Simulation summary

Q: What does r2SCAN give for the 119Sn Mössbauer spectrum of Y2CuAuSn2 (Pm)?
A: The mean isomer shift against CaSnO3 or SnO2 is 1.70 mm/s.

Q: What does r2SCAN give for Mg17CoAl11 (Cm, No. 8)?
A: The states at the Fermi level is 0.34 per eV per atom.

Q: What does r2SCAN+rVV10 give for the 193Ir Mössbauer parameters of Ir(SO4)2 (C2/m, No. 12)?
A: The isomer shift against Ir metal (Ir) is -1.40 mm/s.

Task: estimate the r2SCAN result for Hf4FeZn3 (P4/mmm, No. 123).
Answer: calculated band gap with spin-orbit coupling 0.00 eV

Q: What does r2SCAN+U give for Ag3Ni3PtO8 (C2/m, No. 12)?
A: The plasma frequency is 1.78 eV, the rms Fermi velocity is 2.54 ×10⁵ m/s, the resistivity times mean free path is 41.1 ×10⁻¹⁶ Ω m², the lowest plasma frequency is 1.55 eV, the highest plasma frequency is 1.94 eV and the resistivity times mean free path along best axis is 36.3 ×10⁻¹⁶ Ω m².

Q: What does r2SCAN give for Lu2PtSi (Amm2, No. 38)?
A: The states at the Fermi level per eV per atom of its element (Lu 5d) is 0.56, the states at the Fermi level per eV per atom of its element (Lu 4f) is 0.005, the states at the Fermi level per eV per atom of its element (Pt 5d) is 0.21 and the states at the Fermi level per eV per atom of its element (Si 3p) is 0.57.

Q: What does r2SCAN+rVV10 shifted to the HSE06 gap give for C18H14ClP (P-1)?
A: The refractive index at long wavelengths is 1.85, the electronic permittivity is 3.42, the refractive index at 589 nm is 1.91, the birefringence at long wavelengths is 0.142, the birefringence at 589 nm is 0.162 and the Abbe number is 19.

Task: estimate the r2SCAN result for Ba3InP3 (Pnma).
Answer: r2SCAN gap without the coupling 0.87 eV

Task: estimate the r2SCAN result for CuInHfSe2S (Cmcm, No. 63).
Answer: field gradient Vzz (Cu) 1.62 ×10²¹ V/m², field gradient's asymmetry (Cu) 0.41, quadrupole coupling size (Cu) 8.61 MHz, highest NQR line (Cu) 4.42 MHz, field gradient Vzz (In) 1.70 ×10²¹ V/m² and field gradient's asymmetry (In) 0.53

Task: estimate the r2SCAN result for CaCu3Ga4 (P4/mmm, No. 123).
Answer: states at the Fermi level 0.36 per eV per atom

Q: What does r2SCAN give for Y6IrS5 (C2/m, No. 12)?
A: The nearest neighbours (Y–Ir) is 2.72 Å and the nearest neighbours (Y–S) is 2.80 Å.

Q: What does r2SCAN give for Ca4Zn2Ga (R-3m, No. 166)?
A: The interband ε2 (0.5 eV) is 66, the interband ε2 (0.75 eV) is 53, the interband ε2 (1 eV) is 49, the interband ε2 (1.25 eV) is 24, the interband ε2 (1.5 eV) is 18 and the interband ε2 (2 eV) is 7.4.

Q: What does r2SCAN give for InTiS2 (C2/m, No. 12)?
A: The plasma frequency is 4.07 eV, the rms Fermi velocity is 5.05 ×10⁵ m/s, the resistivity times mean free path is 16.3 ×10⁻¹⁶ Ω m², the lowest plasma frequency is 1.92 eV, the highest plasma frequency is 5.14 eV and the resistivity times mean free path along best axis is 11.0 ×10⁻¹⁶ Ω m².

Task: estimate the r2SCAN result for MoRu6Ga5 (Immm).
Answer: resistivity times mean free path along worst axis 32.3 ×10⁻¹⁶ Ω m²

Q: What does r2SCAN+U give for LiCrF4 (P2_1/c, No. 14)?
A: The hole mass (at 3° from a) is 6.6 m_e.

Q: What does r2SCAN+U give for CaV4O10 (Pmm2, No. 25)?
A: The field gradient Vzz (Ca) is -3.16 ×10²¹ V/m², the field gradient's asymmetry (Ca) is 0.04, the quadrupole coupling size (Ca) is 3.12 MHz and the highest NQR line (Ca) is 0.668 MHz.

Q: What does r2SCAN give for LaAuSn (P-6m2, No. 187)?
A: The formation energy is -0.9 eV per atom.

Task: estimate the r2SCAN+U result for TiNbF6 (I4/mmm).
Answer: electron effective mass 5.00 electron masses

Q: What does r2SCAN+rVV10 give for AgHgI (Pm, No. 6)?
A: The electrons per atom (filled shells, Ag 4d) is 9.9, the band centre from the valence band top (filled shells, Ag 4d) is -3.68 eV, the electrons per atom (filled shells, Hg 5d) is 10, the band centre from the valence band top (filled shells, Hg 5d) is -6.09 eV, the electrons per atom (filled shells, I 5p) is 5.5 and the band centre from the valence band top (filled shells, I 5p) is -2.66 eV.

Q: What does r2SCAN+rVV10 give for KSb2Se4 (P-1, No. 2)?
A: The mean Bader basin volume (K) is 22.5 Å³, the mean Bader basin volume (Sb) is 24.6 Å³ and the mean Bader basin volume (Se) is 33.1 Å³.

Q: What does r2SCAN give for Th6TcPb2 (P-62m)?
A: The electrons per atom (filled shells, Pb 6s) is 1.4, the band centre from the Fermi level (filled shells, Pb 6s) is -8.75 eV, the electrons per atom (filled shells, Pb 6p) is 2.7 and the band centre from the Fermi level (filled shells, Pb 6p) is -2.09 eV.

Q: What does r2SCAN give for Pd6InBi (P4/mmm, No. 123)?
A: The unscreened plasma energy of free electrons is 2.55 eV, the least unscreened plasma energy over polarisations is 2.47 eV, the plasmonic quality −ε1/ε2 at 633 nm is 0.18, the sunlight absorbed by an opaque piece is 36 %, the daylight through a 10 nm film is 14 % and the width of hyperbolic range is 0.00 eV.

Task: estimate the r2SCAN result for K2BaZn3F12 (R-3m, No. 166).
Answer: electrons per atom (filled shells, F 2p) 5.7 and band centre from the Fermi level (filled shells, F 2p) -2.15 eV

Task: estimate the r2SCAN result for monoclinic TaNi3 (remark: metallic, and in good metals electrons carry most of the heat).
Answer: bulk over shear modulus 2.51, longitudinal sound speed 5.50 km/s, transverse sound speed 2.80 km/s, mean sound speed 3.14 km/s, Debye temperature 408 K and minimum lattice thermal conductivity 1.2 W/(m K)